Q: What does DFT-r2SCAN give for Sc on Pb's site in Pb2ZrTiO6 (R3m) (on the 3a site with 9 O neighbours at a mean 2.77 Å)?
A: The Bader charge of the Sc atom (defect charge +1) is 2.09 e.